First-principles data

Formula, Symmetry, System, Method, Remark, Result
TiCo₆Al, P4/mmm, "neutral Co vacancy (VCo) (next to 4 Al and 8 Co), 32-atom supercell", DFT-PBEsol, -, mean outward NN displacement Δr around the defect -0.013 angstrom; maximum displacement of a host atom from its unrelaxed position 0.065 angstrom
AuAg₅(110) surface, P4/mmm, d_slab = 6.1 Å, TM, doubtful: it includes the strain energy of another functional's geometry, E_surf 1.34 J m-2
Ga3Al2BAs6, P3m1, "Ge substituting for Al (site 1 of 2), 1 in 6", M06-SX, -, calculated max. energy gap near E_F 0.761 eV; calculated energy gap between occupied and unoccupied states 0.000 eV
Mo₅Se₈Te₂, Cm, "freestanding sheet, thickness 1 layer", DFT (LDA), -, valence band maximum below the vacuum level 5.33 eV
Sb2SeS3, Cm, -, r2SCAN+D3(BJ), -, conduction-band effective mass 0.32 m_0
Ir4Ni, R-3m, "Ag substituting for Ni, 1 in 7", DFT-HSE06, -, substitution energy 1.08 eV
InMn₂GaO₆, R3, "neutral In vacancy (VIn), 40-atom supercell", TASK, -, calculated max. energy gap near E_F 0.213 eV; calculated energy gap between occupied and unoccupied states 0.000 eV
Mg₄PtSi₂, R3̄m, -, DFT-r2SCAN, -, length of lattice vector a 4.398 angstrom; c-axis length 25.24 angstrom
CsRbAuCl, R3m, -, PET-OMAD-S (machine-learned potential), -, E_form -1.02 eV atom⁻¹
KInSe(001) surface, Cmcm, d_slab = 13.0 Å, DFT-r2SCAN, -, calculated band-gap energy 0.71 eV
HgIn₄P₄S, R3m, "Sb-on-S substitution (SbS), sublattice concentration 1/4", DFT-HSE06, "doubtful: a missing or small moment may come from starting with too little spin, or none", calculated max. energy gap near E_F 0.692 eV; net μ_spin per cell 0.000 μB; largest atomic spin magnetic moment 0.000 μB
MnAl₄(110) surface, I4/m, d_slab = 4.4 Å, WC, doubtful: it includes the strain energy of another functional's geometry, E_surf 1.57 J m-2
TaSnSe₂, P6₃/mmc, -, rev-vdW-DF2, doubtful, electronic DOS in a window of about ±0.2 eV centered on the Fermi energy 0.414 states/eV per atom
Y₂Pt₃CuGe₄, P4̄m2, "neutral Pt vacancy (VPt) (4-fold site), vs. pure elements, 30 atoms/cell", PET-OMAD-S (machine-learned potential), -, E_f 1.87 eV
SrGa2Se2Te2, Cccm, "Sb substituting for Se, 1 in 8", DFT-HSE06, -, calculated max. energy gap near E_F 1.040 eV; calculated energy gap between occupied and unoccupied states 1.040 eV; net μ_spin per cell 1 μB; largest atomic spin magnetic moment 0.327 μB
CaPt₃Al₂, P6/mmm, -, HSEsol, -, V/N 17.3 Å3/atom
MgCdI₄, P2/m, "freestanding sheet, thickness 1 layer", DFT-r2SCAN, -, electron affinity χ 3.87 eV
CaBi₂S₄, -, "neutral S vacancy (VS) (6-fold site) in a sheet, vs. pure elements, 28 atoms/cell", DFT-PBEsol, -, E_f 2.95 eV
LiTl₂GaF₆, P3̄m1, "neutral Tl vacancy (VTl), 30-atom supercell", DFT-PBEsol, -, net μ_spin per cell 1 μB; largest atomic spin magnetic moment 0.301 μB
Mg₄ScZn₅(110) surface, P4/mmm, d_slab = 6.9 Å, DFT-r2SCAN, "doubtful: the cells may differ in a second way, such as a distortion that only some of them made, so their differences needn't come from the stated change", E_surf 0.94 J m-2
Au₄In₄SnBi₃, Pm, -, DFT-r2SCAN, -, V/N 26.1 Å3/atom
La₂PtNi₄Sb₃, C222, "Cd-on-Sb substitution (CdSb) (5-fold site), sublattice concentration 1/9", DFT-HSE06, -, substitution energy 1.95 eV
Mg₂CdY₃Au₂Ag, Amm2, -, MACE-MPA-0 (machine-learned potential), -, polycrystalline shear wave velocity 1.809 km/s; Θ_D (elastic) 211.5 K
Sc4InGeC2, P-6m2, "(11-20) surface, 8.2 Å film", DFT-r2SCAN, -, calculated band-gap energy 0.00 eV